an O vacancy near the interface of SiO2 on Si0.5Ge0.5(001) strained to Si, 4.2 Å into the amorphous SiO2 from interface 1, at a site bonded to 2 Si | HISS (remark: one site in one model; shallow levels aren't counted) | charge state with the lowest formation energy at every Fermi level in the Si0.5Ge0.5 gap 0.00 e